RPBE+D3 gives Al4SeS3 (space group P-6m2) a mean atomic volume of 22.8 Å³ per atom. PBEsol predicts that rhombohedral InGa₄P₂Sb₃ (space group R3m) (+0.75% biaxial strain parallel to (0001)) has a mean atomic volume of 26.5 Å³ per atom.